Relaxed structures from a DFT study of O on Sb's site at the Al core of the 30° Shockley partial in AlSb (F-43m)

They can include metastable forms and reference structures, such as a clean host or a free molecule. Learned potentials proposed many of the starting structures, and made any amorphous part.

The defect in the dipole's cell (Al288OSb287, net moment 1 μB), relaxed in r2SCAN:
576
Lattice="23.3494 -21.4254 1.0394 22.1577 21.4254 -0.9375 0 0 17.4789" pbc="T T T"
Sb 13.609 10.266 -0.389
Al 16.155 11.135 -0.256
Al 31.301 11.15 -0.335
Sb 18.731 6.684 -0.212
Sb 26.312 6.676 -0.188
Al 21.259 7.566 -0.18
Al 28.829 7.553 -0.241
Sb 21.234 10.24 -0.19
Sb 28.799 10.225 -0.243
Al 23.759 11.128 -0.188
Sb 16.183 13.818 -0.221
Al 26.286 14.697 -0.178
Al 18.793 4.01 -0.142
Sb 23.765 13.803 -0.144
Al 18.725 14.698 -0.149
Sb 18.788 17.374 -0.052
Sb 26.322 17.372 -0.091
Al 16.529 0.445 0.046
Al 24.024 0.441 0.048
Al 21.329 18.281 -0.031
Sb 14.059 -0.467 0.098
Al 14.115 -3.144 0.288
Al 29.312 -3.122 0.273
Sb 31.916 -7.527 0.438
Al 11.686 -6.818 0.502
Sb 11.679 -4.189 0.51
Sb 9.144 -7.622 0.644
Al 34.402 -6.489 0.6
Sb 34.396 -3.713 0.566
Al 6.673 -3.127 0.785
Al 37.03 -3.064 0.936
Sb 6.755 -0.44 0.972
Al 4.289 0.469 1.047
Sb 44.864 -0.462 1.174
Al 42.364 0.446 1.241
Sb 4.61 3.136 1.326
Sb 36.973 -0.421 1.425
Al 7.183 4.002 1.404
Sb 7.241 6.689 1.501
Al 37.458 3.959 1.608
Sb 37.57 6.648 1.647
Al 9.792 7.549 1.701
Sb 34.951 2.963 1.79
Sb 12.43 3.062 1.827
Al 32.593 7.617 1.792
Sb 32.572 10.275 1.823
Al 12.338 11.193 1.767
Al 14.953 3.999 1.95
Sb 30.11 6.649 1.93
Sb 14.906 6.684 1.869
Sb 17.429 10.247 1.94
Al 27.536 11.114 1.949
Al 30.163 3.965 2.014
Sb 22.527 6.673 2.012
Al 17.442 7.568 1.959
Al 25.046 7.56 2
Sb 25.017 10.231 1.993
Al 19.964 11.131 1.993
Sb 19.981 13.808 2.037
Sb 27.529 13.783 1.99
Sb 20.077 3.114 2.063
Sb 27.654 3.111 2.055
Al 22.596 4.001 2.075
Al 22.511 14.7 2.051
Sb 22.564 17.376 2.146
Al 25.091 18.284 2.118
Sb 10.371 -0.652 2.163
Sb 25.347 -0.459 2.225
Al 20.242 0.445 2.237
Al 27.858 0.452 2.218
Sb 17.735 -0.448 2.279
Al 12.753 0.418 2.254
Sb 20.392 -18.3 2.398
Al 22.917 -17.387 2.362
Sb 22.997 -14.708 2.443
Sb 22.938 -4.017 2.376
Al 17.871 -3.121 2.4
Al 25.46 -3.131 2.39
Al 17.93 -13.853 2.502
Al 25.529 -13.807 2.456
Sb 17.96 -11.171 2.529
Sb 25.57 -11.121 2.487
Al 20.48 -10.266 2.484
Al 28.107 -10.216 2.538
Sb 20.47 -7.587 2.465
Sb 28.13 -7.518 2.511
Al 15.42 -6.697 2.543
Al 22.991 -6.693 2.452
Sb 15.369 -4.024 2.483
Sb 30.677 -3.858 2.513
Al 30.674 -6.587 2.598
Sb 33.167 -11.171 2.696
Al 12.94 -10.286 2.666
Sb 12.924 -7.626 2.7
Al 10.397 -3.232 2.665
Al 33.123 -2.618 2.718
Sb 35.709 -7.522 2.756
Al 7.88 -6.746 2.847
Al 34.632 0.341 2.824
Sb 7.892 -4.088 2.924
O 33.042 -0.766 2.901
Al 38.268 -6.696 2.995
Sb 38.32 -4.021 3.095
Al 8.173 0.438 3.129
Al 40.879 -3.143 3.178
Sb 3.072 -0.456 3.234
Al 0.578 0.456 3.297
Sb 41.068 -0.465 3.388
Al 38.561 0.419 3.486
Sb 8.484 3.088 3.588
Sb 38.776 3.104 3.738
Al 36.364 7.588 3.845
Al 11.064 3.907 3.939
Al 33.857 4.125 3.926
Sb 11.071 6.618 3.918
Sb 33.834 6.768 3.964
Al 13.602 7.56 4.029
Sb 13.607 10.262 3.976
Al 31.314 11.135 4.03
Sb 31.51 2.868 4.064
Al 28.844 7.55 4.114
Sb 28.806 10.223 4.118
Al 16.15 11.138 4.114
Al 31.922 0.085 4.177
Sb 16.254 3.11 4.174
Al 18.786 4 4.229
Al 26.386 3.998 4.237
Sb 18.722 6.676 4.158
Sb 26.325 6.669 4.177
Al 21.251 7.562 4.19
Sb 21.23 10.237 4.179
Al 23.756 11.127 4.182
Sb 16.174 13.822 4.152
Sb 23.767 13.803 4.224
Al 18.714 14.703 4.223
Al 26.29 14.696 4.19
Sb 29.251 -0.48 4.333
Sb 23.879 3.105 4.264
Sb 18.77 17.381 4.325
Sb 26.336 17.375 4.278
Al 21.308 18.284 4.342
Sb 21.554 -0.455 4.409
Al 16.421 0.442 4.443
Al 24.059 0.436 4.391
Sb 24.158 -18.29 4.54
Al 21.663 -3.126 4.55
Sb 13.902 -0.469 4.539
Al 19.128 -17.399 4.588
Al 26.7 -17.386 4.554
Sb 26.782 -14.706 4.643
Al 21.726 -13.824 4.632
Sb 24.269 -7.579 4.643
Al 19.21 -6.694 4.649
Sb 19.154 -4.02 4.578
Sb 26.738 -4.025 4.596
Al 29.257 -3.135 4.645
Sb 19.204 -14.723 4.668
Al 29.324 -13.82 4.712
Sb 21.752 -11.147 4.664
Sb 29.365 -11.131 4.735
Al 16.717 -10.263 4.722
Al 24.278 -10.255 4.665
Sb 16.699 -7.592 4.709
Al 26.799 -6.698 4.678
Al 14.098 -3.139 4.669
Sb 14.213 -11.18 4.815
Sb 31.928 -7.532 4.804
Sb 34.488 -3.849 4.816
Al 31.904 -10.238 4.852
Al 11.643 -6.712 4.883
Al 34.452 -6.574 4.901
Sb 11.603 -4.032 4.899
Sb 9.139 -7.625 5.011
Al 6.702 -3.153 5.149
Al 37.07 -3.088 5.289
Sb 6.896 -0.469 5.307
Al 4.392 0.457 5.405
Al 35.035 0.69 5.387
Sb 44.789 -0.456 5.554
Al 42.284 0.45 5.623
Sb 37.394 -0.453 5.719
Sb 4.624 3.132 5.689
Al 7.187 4.009 5.758
Sb 7.242 6.694 5.864
Al 37.599 4.075 5.95
Sb 37.625 6.734 6.016
Sb 35.095 3.248 6.096
Al 9.792 7.553 6.065
Al 12.34 11.189 6.135
Sb 12.392 3.043 6.21
Al 30.204 3.882 6.24
Sb 30.122 6.586 6.249
Sb 14.892 6.667 6.242
Al 32.589 7.597 6.175
Sb 32.572 10.257 6.197
Al 14.937 3.977 6.325
Al 17.433 7.556 6.328
Sb 17.423 10.237 6.307
Al 27.537 11.105 6.312
Sb 20.086 3.114 6.428
Sb 27.674 3.083 6.4
Al 22.604 3.999 6.438
Sb 22.531 6.672 6.377
Al 25.051 7.555 6.36
Sb 25.016 10.227 6.359
Al 19.958 11.125 6.361
Sb 19.979 13.803 6.402
Sb 27.522 13.775 6.361
Al 22.508 14.698 6.416
Al 27.89 0.418 6.503
Sb 22.561 17.375 6.506
Al 25.085 18.287 6.477
Sb 17.781 -0.456 6.591
Sb 25.361 -0.463 6.568
Sb 32.946 -0.477 6.599
Al 20.277 0.445 6.572
Al 22.894 -17.393 6.731
Sb 22.936 -4.015 6.748
Sb 20.363 -18.298 6.763
Sb 22.979 -14.716 6.811
Al 25.51 -13.821 6.826
Sb 20.477 -7.576 6.837
Al 22.997 -6.689 6.822
Sb 15.388 -4.044 6.831
Al 17.886 -3.129 6.755
Al 25.455 -3.131 6.757
Al 12.657 0.414 6.766
Al 17.976 -13.806 6.87
Sb 17.98 -11.137 6.9
Sb 25.545 -11.142 6.855
Al 28.081 -10.259 6.91
Al 20.498 -10.249 6.854
Sb 28.083 -7.579 6.879
Al 15.433 -6.717 6.899
Sb 30.599 -4.003 6.862
Al 12.942 -10.313 7.005
Sb 12.936 -7.656 7.007
Al 30.616 -6.682 6.967
Al 33.15 -3.109 6.98
Sb 33.166 -11.17 7.062
Sb 35.708 -7.531 7.126
Al 7.876 -6.766 7.218
Al 10.382 -3.282 7.184
Sb 7.868 -4.107 7.318
Al 38.26 -6.692 7.373
Sb 38.313 -4.01 7.487
Al 40.871 -3.132 7.564
Sb 3.078 -0.452 7.553
Al 0.586 0.459 7.626
Al 7.987 0.476 7.585
Sb 10.366 -0.665 7.793
Sb 41.038 -0.455 7.82
Al 38.542 0.486 7.965
Sb 8.454 3.11 7.966
Sb 38.778 3.154 8.135
Al 36.369 7.609 8.221
Al 11.053 3.921 8.322
Al 33.862 4.059 8.324
Sb 11.06 6.627 8.29
Sb 33.856 6.726 8.337
Sb 13.605 10.259 8.348
Al 28.85 7.51 8.444
Al 13.598 7.56 8.401
Al 31.304 11.129 8.391
Sb 16.274 3.116 8.541
Sb 31.393 3.117 8.502
Sb 18.728 6.684 8.526
Sb 26.325 6.656 8.535
Sb 21.229 10.24 8.548
Sb 28.807 10.192 8.469
Al 16.15 11.131 8.483
Al 23.755 11.126 8.548
Sb 16.18 13.814 8.516
Sb 23.889 3.101 8.625
Al 18.799 4.01 8.592
Al 26.403 3.985 8.586
Al 21.257 7.565 8.556
Sb 23.756 13.801 8.594
Al 18.721 14.697 8.591
Al 26.277 14.693 8.556
Sb 26.3 17.367 8.647
Sb 29.076 -0.472 8.746
Al 24.058 0.432 8.74
Al 31.556 0.464 8.664
Sb 18.786 17.373 8.689
Al 21.323 18.281 8.712
Sb 14.116 -0.49 8.844
Sb 21.542 -0.452 8.776
Al 16.573 0.455 8.776
Sb 24.156 -18.29 8.901
Al 26.699 -17.391 8.916
Al 21.659 -3.123 8.919
Al 19.14 -17.391 8.974
Sb 19.21 -14.714 9.044
Sb 26.777 -14.713 9.008
Al 21.731 -13.822 9.007
Sb 21.754 -11.145 9.037
Al 24.278 -10.257 9.038
Sb 24.266 -7.581 9.015
Al 19.207 -6.689 9.021
Al 26.793 -6.699 9.047
Sb 19.148 -4.015 8.951
Sb 26.743 -4.023 8.961
Al 14.146 -3.172 9.028
Al 29.271 -3.136 9.002
Al 29.321 -13.839 9.084
Sb 29.356 -11.152 9.107
Al 16.716 -10.257 9.095
Sb 16.694 -7.586 9.085
Sb 14.202 -11.152 9.191
Al 31.896 -10.263 9.228
Sb 31.911 -7.567 9.178
Al 11.694 -6.87 9.233
Sb 11.714 -4.24 9.242
Sb 34.482 -3.941 9.23
Al 34.448 -6.638 9.3
Sb 9.144 -7.641 9.376
Al 6.651 -3.151 9.521
Al 37.039 -3.073 9.673
Sb 6.691 -0.458 9.706
Al 4.235 0.479 9.798
Sb 44.864 -0.463 9.916
Al 42.373 0.45 9.979
Sb 37.202 -0.411 10.111
Sb 4.598 3.139 10.068
Al 7.174 4.002 10.151
Sb 7.233 6.686 10.245
Al 37.581 4.087 10.355
Sb 37.624 6.744 10.393
Al 9.785 7.545 10.445
Sb 35.07 3.268 10.523
Al 32.59 7.627 10.524
Al 12.341 11.168 10.52
Sb 12.439 3.075 10.561
Sb 14.904 6.695 10.615
Sb 32.575 10.283 10.559
Al 14.966 4.011 10.691
Al 30.15 4.013 10.696
Sb 22.534 6.671 10.742
Sb 30.098 6.683 10.65
Al 17.445 7.57 10.699
Al 25.054 7.555 10.721
Sb 17.426 10.249 10.681
Sb 25.021 10.228 10.722
Al 19.962 11.131 10.734
Al 27.541 11.11 10.659
Sb 27.531 13.781 10.715
Sb 10.437 -0.672 10.752
Sb 20.086 3.115 10.795
Sb 27.652 3.108 10.788
Al 22.606 3.998 10.798
Sb 19.975 13.808 10.78
Al 22.506 14.699 10.792
Sb 32.752 -0.463 10.872
Al 27.799 0.44 10.911
Sb 22.554 17.375 10.89
Al 25.081 18.281 10.863
Sb 25.302 -0.462 10.957
Sb 17.773 -0.448 11.004
Al 12.828 0.442 10.968
Al 20.277 0.447 10.96
Sb 20.388 -18.296 11.137
Al 22.91 -17.391 11.104
Sb 22.934 -4.016 11.117
Al 17.891 -3.122 11.136
Al 25.453 -3.132 11.123
Sb 22.987 -14.715 11.184
Al 17.978 -13.803 11.245
Al 25.516 -13.825 11.198
Sb 25.544 -11.147 11.227
Al 20.498 -10.248 11.225
Sb 20.475 -7.575 11.207
Sb 28.071 -7.585 11.249
Al 22.994 -6.69 11.192
Sb 15.393 -4.035 11.224
Sb 30.564 -4.018 11.234
Sb 17.981 -11.134 11.272
Al 28.077 -10.265 11.279
Al 15.434 -6.708 11.28
Al 30.603 -6.697 11.335
Al 33.085 -3.087 11.318
Al 35.065 0.732 11.317
Sb 33.163 -11.181 11.439
Al 12.948 -10.296 11.404
Sb 12.939 -7.639 11.436
Al 10.412 -3.287 11.363
Sb 35.716 -7.561 11.518
Al 7.887 -6.757 11.579
Al 38.266 -6.706 11.736
Sb 7.894 -4.094 11.653
Sb 38.325 -4.027 11.833
Al 8.164 0.441 11.783
Al 40.887 -3.147 11.926
Sb 3.043 -0.46 11.985
Al 0.552 0.456 12.052
Sb 41.139 -0.478 12.152
Al 38.65 0.399 12.255
Sb 8.503 3.078 12.318
Sb 38.795 3.099 12.49
Al 36.376 7.619 12.598
Al 11.083 3.916 12.686
Al 33.87 4.202 12.714
Sb 11.072 6.624 12.659
Sb 33.834 6.833 12.717
Sb 13.6 10.275 12.744
Al 13.603 7.571 12.782
Al 28.82 7.601 12.822
Sb 28.799 10.262 12.846
Al 31.319 11.144 12.769
Sb 16.267 3.118 12.912
Sb 31.425 3.132 12.872
Sb 18.73 6.68 12.895
Sb 26.318 6.68 12.91
Al 21.261 7.561 12.924
Sb 21.237 10.237 12.915
Al 16.149 11.139 12.858
Al 23.764 11.126 12.915
Sb 16.169 13.822 12.898
Al 26.298 14.691 12.924
Al 31.514 0.444 13.044
Sb 23.87 3.112 13.001
Al 18.798 4.004 12.965
Al 26.373 4.009 12.957
Sb 23.773 13.802 12.96
Al 18.712 14.701 12.971
Sb 26.345 17.371 13.011
Sb 29.029 -0.459 13.139
Al 24.044 0.444 13.133
Sb 18.767 17.378 13.078
Al 21.306 18.282 13.092
Sb 13.948 -0.467 13.239
Sb 21.545 -0.451 13.159
Al 16.456 0.45 13.157
Sb 24.149 -18.291 13.286
Al 19.14 -17.4 13.342
Al 26.693 -17.39 13.303
Sb 19.158 -4.014 13.326
Sb 26.733 -4.022 13.334
Al 21.668 -3.123 13.294
Sb 19.213 -14.721 13.414
Sb 26.774 -14.712 13.387
Al 21.732 -13.823 13.378
Sb 21.752 -11.145 13.409
Al 24.276 -10.256 13.409
Sb 24.262 -7.579 13.387
Al 19.215 -6.686 13.394
Al 26.789 -6.698 13.418
Al 14.111 -3.14 13.395
Al 29.253 -3.124 13.374
Al 29.318 -13.83 13.461
Sb 29.356 -11.144 13.478
Al 16.727 -10.248 13.469
Sb 16.704 -7.58 13.458
Sb 31.915 -7.558 13.544
Sb 14.221 -11.154 13.567
Al 31.897 -10.256 13.6
Al 11.651 -6.71 13.604
Sb 11.615 -4.03 13.613
Sb 34.475 -3.902 13.571
Al 34.444 -6.61 13.662
Sb 9.145 -7.616 13.751
Al 6.712 -3.15 13.886
Al 35.151 0.767 13.919
Al 37.061 -3.109 14.017
Sb 6.929 -0.466 14.003
Al 4.413 0.453 14.12
Sb 44.787 -0.46 14.324
Al 42.281 0.444 14.409
Sb 4.633 3.127 14.428
Sb 37.409 -0.484 14.461
Al 7.2 3.993 14.504
Sb 7.249 6.685 14.603
Al 37.61 4.082 14.695
Sb 35.111 3.26 14.847
Sb 37.633 6.742 14.762
Al 9.796 7.553 14.813
Sb 12.415 3.06 14.941
Al 32.593 7.632 14.936
Al 12.327 11.224 14.904
Al 30.098 4.101 14.972
Sb 14.904 6.676 14.984
Sb 30.077 6.752 15.006
Sb 17.431 10.243 15.047
Sb 32.575 10.289 14.952
Al 14.95 3.99 15.066
Sb 22.532 6.675 15.119
Al 17.443 7.564 15.067
Al 25.051 7.562 15.1
Sb 25.018 10.232 15.099
Al 19.967 11.126 15.1
Al 27.538 11.114 15.058
Sb 19.987 13.803 15.143
Sb 27.529 13.783 15.102
Sb 33.024 -0.398 15.181
Sb 20.084 3.117 15.171
Sb 27.634 3.128 15.153
Al 22.602 4.003 15.181
Al 22.517 14.697 15.156
Sb 22.573 17.373 15.247
Al 25.102 18.284 15.217
Sb 17.765 -0.449 15.34
Al 20.264 0.448 15.322
Al 27.78 0.46 15.296
Sb 25.29 -0.456 15.354
Al 12.658 0.419 15.42
Sb 20.364 -18.302 15.521
Al 22.895 -17.394 15.483
Sb 22.939 -4.011 15.497
Al 17.878 -3.121 15.497
Al 25.46 -3.127 15.503
Sb 22.98 -14.716 15.559
Al 17.982 -13.8 15.613
Al 25.511 -13.818 15.572
Sb 17.984 -11.13 15.647
Sb 25.548 -11.138 15.599
Al 20.5 -10.244 15.599
Sb 20.478 -7.57 15.584
Sb 28.084 -7.567 15.618
Al 15.429 -6.7 15.643
Al 22.998 -6.685 15.568
Sb 15.378 -4.028 15.579
Sb 30.592 -3.983 15.589
Al 28.082 -10.251 15.651
Al 30.618 -6.671 15.699
Al 33.117 -3.049 15.689
Sb 33.166 -11.166 15.811
Al 12.944 -10.281 15.753
Sb 12.929 -7.623 15.754
Sb 35.681 -7.479 15.923
Al 10.392 -3.233 15.881
Al 7.882 -6.748 15.96
Al 38.253 -6.691 16.12
Sb 7.885 -4.091 16.054
Sb 38.295 -4.014 16.229
Al 40.856 -3.132 16.312
Sb 10.427 -0.642 16.337
Sb 3.112 -0.455 16.286
Al 8.058 0.456 16.291
Al 0.614 0.455 16.373
Sb 40.977 -0.454 16.594
Sb 8.47 3.099 16.705
Al 38.44 0.45 16.751
Al 31.363 0.742 16.827
Sb 38.749 3.117 16.885
Sb 11.068 6.621 17.029
Al 36.369 7.613 16.965
Al 11.062 3.91 17.06
Al 33.906 4.048 17.09
Sb 33.863 6.718 17.087
Al 13.601 7.563 17.14
Sb 31.358 3.309 17.185
Sb 16.272 3.112 17.283
Al 26.381 4.008 17.345
Sb 23.875 3.109 17.381
Sb 21.514 -0.45 17.539
Sb 29.119 -0.448 17.501
Sb 24.17 -18.291 17.644
Al 19.118 -17.408 17.726
Al 26.712 -17.389 17.657
Sb 26.787 -14.708 17.748
Sb 19.138 -4.011 17.695
Sb 26.771 -3.995 17.708
Al 21.65 -3.122 17.665
Sb 19.2 -14.729 17.788
Al 21.724 -13.825 17.752
Al 29.331 -13.829 17.822
Sb 21.757 -11.145 17.779
Sb 29.366 -11.135 17.845
Al 16.711 -10.253 17.839
Al 24.283 -10.248 17.782
Sb 16.685 -7.58 17.829
Sb 24.281 -7.568 17.759
Al 19.199 -6.685 17.764
Al 26.812 -6.676 17.792
Sb 14.198 -11.146 17.934
Al 31.903 -10.236 17.971
